Calculated properties

We ran a mean-field microkinetic model on rev-vdW-DF2 (worse than guessing on published processes) on Rh-on-Rh(211) thermal ALD, MeCpRh(CHD) pulse then O3 pulse (doses: 10 Pa for 2 s then 100 Pa for 10 s, with 5 s purges, chd: 1,3-cyclohexadiene) (remark: this model missed its lab check; every site acts as a step edge in the model; the precursor already loosens a ligand as it lands; the model has no sink for the precursor's carbon, so any that stays limits growth; crowding rests on a rough rule; saturation is unsure, as dense layers rebuild the surface; by-products leave only because the model's crowding weakens their binding; self-limited growth; growth that counts as self-limited may still rise with the dose) and found that its net growth per cycle (GPC) of Rh at 300 °C is 16 atoms/nm² and its net growth per cycle (GPC) of Rh at 400 °C is 18 atoms/nm².